Computed values

VPt3 (Pm-3m) | r²SCAN | colour CIELAB (L*): 83 | colour CIELAB (a*): -2 | colour CIELAB (b*): -6 | colour CIELAB (C*): 6
MgAg7Ga2Sn2 (Cmmm) | r²SCAN | colour CIELAB (L*): 88 | colour CIELAB (a*): 0.00 | colour CIELAB (b*): 0.00 | colour CIELAB (C*): 0.00
TiTa$_2$Nb$_5$ (I4/mmm) | r²SCAN | colour CIELAB (L*): 75 | colour CIELAB (a*): 4 | colour CIELAB (b*): -2 | colour CIELAB (C*): 4
CaYIn$_4$O$_8$ (R3m) | r²SCAN | colour CIELAB (L*): 25 | colour CIELAB (a*): 12 | colour CIELAB (b*): -13 | colour CIELAB (C*): 18
EuZnPH (P6$_3$mc) | r²SCAN | colour CIELAB (L*): 59 | colour CIELAB (a*): 0.00 | colour CIELAB (b*): -8 | colour CIELAB (C*): 8
stannite-type Cu$_2$HgSnS$_4$ | r²SCAN | colour CIELAB (L*): 58 | colour CIELAB (a*): 0.00 | colour CIELAB (b*): 2 | colour CIELAB (C*): 2
La$_3$ZnGa$_2$ (P4/mmm) | r²SCAN | colour CIELAB (L*): 83 | colour CIELAB (a*): -4 | colour CIELAB (b*): 0.00 | colour CIELAB (C*): 4
Ti$_5$Fe$_4$Cu (P4/mmm) | r²SCAN | colour CIELAB (L*): 77 | colour CIELAB (a*): 2 | colour CIELAB (b*): 1 | colour CIELAB (C*): 2
La2IrZn2 (C2/m) | r²SCAN | colour CIELAB (L*): 75 | colour CIELAB (a*): 9 | colour CIELAB (b*): 3 | colour CIELAB (C*): 9
Mo$_5$P$_4$ (I4/m) | r²SCAN | colour CIELAB (L*): 77 | colour CIELAB (a*): 0.00 | colour CIELAB (b*): 3 | colour CIELAB (C*): 3
LaRhGe$_2$ (Cmcm) | r²SCAN | colour CIELAB (L*): 73 | colour CIELAB (a*): 0.00 | colour CIELAB (b*): 5 | colour CIELAB (C*): 5
Sr2CaPd2 (P4/mbm) | r²SCAN | colour CIELAB (L*): 78 | colour CIELAB (a*): -5 | colour CIELAB (b*): 7 | colour CIELAB (C*): 9
Y4ZnTe3 (Cmmm) | r2SCAN+rVV10 | colour CIELAB (L*): 61 | colour CIELAB (a*): 6 | colour CIELAB (b*): 3 | colour CIELAB (C*): 7
Mg$_3$PtZn (Pmmn) | r²SCAN | colour CIELAB (L*): 90 | colour CIELAB (a*): -1 | colour CIELAB (b*): 6 | colour CIELAB (C*): 7
YPt$_2$Al (P6$_3$/mmc) | r²SCAN | colour CIELAB (L*): 75 | colour CIELAB (a*): 6 | colour CIELAB (b*): 7 | colour CIELAB (C*): 9
TiTaPt$_2$ (P4/mmm) | r²SCAN | colour CIELAB (L*): 81 | colour CIELAB (a*): 0.00 | colour CIELAB (b*): 6 | colour CIELAB (C*): 6
Zr$_2$Pt$_2$Zn$_{15}$ (R$\bar{3}$m) | r²SCAN | colour CIELAB (L*): 76 | colour CIELAB (a*): 1 | colour CIELAB (b*): 7 | colour CIELAB (C*): 7
BaAg$_2$AlS$_4$ (I222) | r²SCAN | colour CIELAB (L*): 41 | colour CIELAB (a*): 7 | colour CIELAB (b*): -9 | colour CIELAB (C*): 11
TiTa$_3$Mo$_4$ (P4/mmm) | r²SCAN | colour CIELAB (L*): 76 | colour CIELAB (a*): 2 | colour CIELAB (b*): 1 | colour CIELAB (C*): 2
Ba$_2$AgAu$_6$Sn (C2/m) | r²SCAN | colour CIELAB (L*): 82 | colour CIELAB (a*): -1 | colour CIELAB (b*): 6 | colour CIELAB (C*): 6
GdNi (Cmcm) | r²SCAN | colour CIELAB (L*): 79 | colour CIELAB (a*): 1 | colour CIELAB (b*): 2 | colour CIELAB (C*): 3
UNi$_2$ (P6$_3$/mmc) | r²SCAN | colour CIELAB (L*): 83 | colour CIELAB (a*): 0.00 | colour CIELAB (b*): 1 | colour CIELAB (C*): 1
Sr$_3$Ni$_6$As$_2$P$_4$ (Immm) | r²SCAN | colour CIELAB (L*): 70 | colour CIELAB (a*): 6 | colour CIELAB (b*): 14 | colour CIELAB (C*): 16
BaMg2Zn2Sn2 (R-3m) | r²SCAN | colour CIELAB (L*): 81 | colour CIELAB (a*): -1 | colour CIELAB (b*): -3 | colour CIELAB (C*): 3